Simulation summary

## θ-aluminum(III) oxide, Mg incorporated on the Al sublattice (Mg_{Al}), 0 charge state, spin-1/2, at the Al site with 6 O neighbors at an average distance of 1.93 Å, near-C1 symmetry
r2SCAN on HSE06 geometries results
remark: HSE06, which gave the structure, may spread the hole too far
total spin population on the Al atoms: -0.02 electrons
total spin population on the Mg atoms: 0.00 electrons
total spin population on the O atoms: 1.02 electrons